a-InGaZnO₄, O atom (bonded to 3 In and 1 Zn; 3.44 Å from the defect) at interstitial H (charge +1; as a hydroxyl; nearest metals Ga at 2.5 Å, In at 2.6 Å, In at 2.7 Å, In at 2.9 Å and Ga at 2.9 Å) | LAK on r2SCAN geometries (remark: such values missed their lab check; a learned potential made the glass; includes a lasting rearrangement of the glass) | ¹⁷O NMR quadrupolar coupling parameter C_Q -1.47 MHz